DFT results

Crystal & System & Method & Remark & ¹⁷O NMR quadrupolar coupling parameter C_Q [MHz] \\
\hline
InGaZnO₄ (amorphous) & O atom (bonded to 1 In, 1 Ga and 2 Zn; 2.79 Å from the defect) at interstitial H (charge -1; as a hydroxyl; nearest metals Zn at 2.5 Å, Ga at 2.6 Å, Ga at 2.6 Å, Zn at 2.7 Å and In at 3.0 Å) & HSE06 on r2SCAN geometries & such values missed their lab check; a learned potential made the glass; it may ionize in a larger cell; metals trap two of the electrons, and in HSE06 such forms are almost never as stable as charge +1; includes a lasting rearrangement of the glass & -2.75 \\